Simulation summary

- Cr-Pd-Au compound Cr₂Pd₄Au₃ [C2/m]: DFT (r2SCAN) 46 component of the elastic stiffness tensor in Voigt notation -0.4 GPa
- Ba6Se5S [C2/m]: r2SCAN+rVV10 44 component of the elastic stiffness tensor in Voigt notation 33.1 GPa, 55 component of the elastic stiffness tensor in Voigt notation 33.1 GPa, 66 component of the elastic stiffness tensor in Voigt notation 24.7 GPa, 15 component of the elastic stiffness tensor in Voigt notation -11.8 GPa, 25 component of the elastic stiffness tensor in Voigt notation 11.8 GPa, 35 component of the elastic stiffness tensor in Voigt notation 0.0 GPa